Computed values

Sc substituting for Al at the Σ3 (112)[1-10] symmetric tilt grain boundary in L12 Al3Sc, 0.61 solute atoms/nm² by r2SCAN meta-GGA (remark: not checked against measurements) → segregation energy from the same sort of site in bulk Al<sub>3</sub>Sc (negative if bound) at the most stable site -1.89 eV